First-principles data

Crystal & Space group & Case & Theory & Remark & Result \\
\hline
triclinic Ti3Au3Zn3Al2Ga & #2 & - & PET-OMAD-S (machine-learned potential) & - & formation energy -0.40 eV atom⁻¹ \\
tetragonal Co2NiAl & #123 & cadmium-for-aluminum substitution (CdAl), substitution level 1/8 & DFT (PBEsol) & - & a-axis lattice constant 3.466 Å; lattice constant c 3.720 Å; avg. dopant–NN distance (12 neighbors) 2.574 Å; relative variation of the volume per atom 1.799 % \\
orthorhombic Ca2AlSi & #38 & (0 1 0) facet, film thickness 6.6 Å & DFT-LDA & - & theoretical band gap 0.00 eV \\
orthorhombic Fe5B2 & #65 & (1 0 0) facet, film thickness 4.3 Å & HSE06 hybrid DFT & - & electron work function 3.79 eV \\
orthorhombic TiCoAl & #63 & (1 1 0) facet, film thickness 10.9 Å & r2SCAN meta-GGA & - & mean NN distance 2.406 Å; distance between the top and bottom atomic planes of the slab 9.982 Å; separation of the closest pair of atoms 2.332 Å \\
tetragonal Cu2ZnAsS4 & #121 & tellurium-for-sulfur substitution (TeS), substitution level 1/16 & TM & - & DOS within ~0.4 eV of EF 0.374 states/eV per atom \\
monoclinic NaAgF2 & #12 & (1 0 0) facet, film thickness 13.6 Å & HSEsol & - & EA 3.35 eV \\
La5Ir2Sn & Fmmm & Bi substituting for Sn, 1 in 4 & vdW-DF-cx & doubtful: it includes the strain energy of another functional's geometry & substitution energy E_sub -0.25 eV \\